DFT (r2SCAN) gives Cl2Cu2Mg3O4 (I4/mmm) a largest atomic moment of 0.49 μB, a magnetisation of 0.00 T and a lead of parallel spins over the best other order of -71 meV per magnetic atom.